Simulation summary

Formula & Space group & Theory & Energy separation between the two highest valence bands [eV] \\
\hline
Y3AgSnS7 & P63 & DFT-r2SCAN & 0.00 \\
tetragonal NaZnPO$_{4}$ & I-4 & DFT-r2SCAN & 0.07 \\